First-principles data

Q: What does DFT-PBE give for the neutral point defect La_{Cu} in delafossite LaCuO2 (32-atom cell) (remark: doubtful)?
A: The net μ_spin per cell is 0.214 μB and the largest on-site spin moment is 0.012 μB.

Task: estimate the DFT-HSE06 result for the point defect P_{Se} (5-fold site) in ThMnSe3 [Cmcm, #63] (8.33% P) (remark: not the ground state).
Answer: net μ_spin per cell 19 μB and largest on-site spin moment 4.290 μB

Q: What does DFT-PBEsol give for the neutral point defect V_{Zr} in Ba2ZrTiO6 [Fm-3m, #225] (40-atom cell) (remark: doubtful: the moment doesn't fit the electron count, so bands are partly filled on this k-mesh)?
A: The net μ_spin per cell is 3.333 μB and the largest on-site spin moment is 0.330 μB.

Task: estimate the PW91 result for the neutral point defect V_{N} (site 1 of 2) in ordered Ga0.5Al0.5N [Pmc21, #26] (32-atom cell).
Answer: net μ_spin per cell 0.999 μB and largest on-site spin moment 0.121 μB